Simulation summary

Zr₂GaC (space group R3m)
functional: SG4
remark: doubtful: it includes the strain energy of another functional's geometry
formation energy: -0.8 eV per atom

Ti2Cr (space group I4/mmm)
functional: AM05
remark: doubtful: it includes the strain energy of another functional's geometry
formation energy: 0.1 eV per atom

BaSrPb2Br2 (space group R3m), 1 + 1 superlattice
functional: PBEsol
formation energy: -1.3 eV per atom

Ir₂GaGe (space group P2₁/c), 2 + 2 superlattice
functional: PBEsol
formation energy: -0.3 eV per atom